Simulation summary

- MgB2C2 in Pnnm: r2SCANh atomic volume 9.2 Å3/atom
- ZnGeSb2 in Pna21: r2SCAN+rVV10 formation energy per atom -0.01 eV/atom
- Hf2GaN in P63/mmc: r²SCAN magnetic moment per atom 0.00 Bohr magnetons per atom
- Cu2MnSnO4 in C2/m, start: HSE06: G₀W₀@HSE06 G0W0 quasiparticle band gap with an HSE06 starting point 2.40 eV, minimum spin-conserving direct band gap (HSE06+G0W0) 2.62 eV, CBM spin splitting ΔE_CBM (G₀W₀/HSE06) 0.00 eV, splitting between majority- and minority-spin valence band edges in HSE06-based G0W0 0.00 eV
- LaVS4 in I41/acd: r2SCAN+rVV10 calculated density 3.48 g/cm3, decomposition energy (negative if stable) 64 meV per atom, cohesive energy (E_coh) 5.14 eV/atom
- SrSn2Se5 in Pccn: r2SCAN+rVV10 calculated density 5.44 g/cm3, decomposition energy (negative if stable) 44 meV per atom, cohesive energy (E_coh) 3.68 eV/atom
- SmAlSF4 in Cmcm: r2SCAN+rVV10 (remark: 4f moments left out) magnetic moment per atom 0.00 Bohr magnetons per atom
- Sr3V2MoGe3 in Pmma: r²SCAN calculated density 5.31 g/cm3, decomposition energy (negative if stable) 61 meV per atom, cohesive energy (E_coh) 4.03 eV/atom, DOS at EF 0.52 per eV per atom
- Ti4C in C2/m: r²SCAN (remark: the magnetic order is undecided) magnetic moment per atom 0.00 Bohr magnetons per atom
- Au3IrOF4 in P-1: r²SCAN magnetic moment per atom 0.01 Bohr magnetons per atom
- Sr3FeSbO7 in I4mm: HSE06 fit to orders, Monte Carlo (remark: classical, and 374 K with the quantum factor) T_N from exchange constants fitted to HSE06 energies of spin configurations 267 K
- HgZn3Se4 in I-42m: r2SCAN+rVV10 formation energy per atom -0.67 eV/atom